First-principles data

When the complex formed by N incorporated on the O sublattice and La incorporated on the Zr sublattice in ZrSiO$_4$ [I4$_1$/amd, #141] (charge +1, spin 1/2, about C1 symmetry, nucleus: Zr with 8 O at 2.08 to 2.33 Å, 4.25 Å from the atom with the most spin) is calculated with r2SCAN on HSE06 geometries (remark: a lower, rearranged state exists; the isotropic part is numerically unsure by about 3 MHz; the isotropic part lacks core polarization; in a test radical the isotropic part was over 25% off the all-electron value), the isotropic ⁹¹Zr hyperfine coupling a is -10.9 MHz.
When the complex formed by Zr incorporated on the Hf sublattice and C incorporated on the O sublattice in monoclinic HfO$_2$ (charge -1, spin 1/2, on the O site with 4 Hf at a mean 2.20 Å, about C1 symmetry, nucleus: Zr with 6 O at 2.06 to 2.30 Å and 1 C at 2.18 Å, part of the defect, 2.18 Å from the atom with the most spin) is calculated with PBEsol on HSE06 geometries (remark: this charge is never the stable one; the isotropic part is numerically unsure by about 3 MHz; the isotropic part lacks core polarization), the isotropic ⁹¹Zr hyperfine coupling a is -37.1 MHz.
We ran DD-PBE0 on HSE06 geometries on the complex formed by an O vacancy and La incorporated on the Hf sublattice in HfZrO$_4$ [Pc, #7] (polar orthorhombic phase, Hf and Zr in alternate (001) planes, charge +2, spin 1/2, on the O site with 2 Hf and 1 Zr at a mean 2.11 Å, about C1 symmetry, nucleus: Zr with 7 O at 2.05 to 2.23 Å, 3.16 Å from the atom with the most spin) (remark: the defect's images may have set the spin's place; the isotropic part is numerically unsure by about 3 MHz; the isotropic part lacks core polarization) and found that its isotropic ⁹¹Zr hyperfine coupling a is 3.37 MHz.
We ran r2SCAN on HSE06 geometries on the complex formed by Ti incorporated on the Zr sublattice and Mg incorporated on the Zr sublattice in monoclinic ZrO$_2$ (charge -1, spin 1/2, about C1 symmetry, nucleus: Zr with 7 O at 2.03 to 2.26 Å, 2.21 Å from the atom with the most spin) (remark: this charge is never the stable one; the isotropic part is numerically unsure by about 3 MHz; the isotropic part lacks core polarization; in a test radical the isotropic part was over 25% off the all-electron value) and found that its isotropic ⁹¹Zr hyperfine coupling a is 10.5 MHz.
When the complex formed by an Al vacancy and Zr incorporated on the Al sublattice in w-AlN (charge 0, spin 1, about Cs symmetry, nucleus: Zr with 5 N at 1.95 to 2.57 Å, part of the defect, 4.27 Å from the atom with the most spin) is calculated with r2SCAN on HSE06 geometries (remark: the isotropic part is numerically unsure by about 3 MHz; the isotropic part lacks core polarization; in a test radical the isotropic part was over 25% off the all-electron value), the isotropic ⁹¹Zr hyperfine coupling a is 0.61 MHz.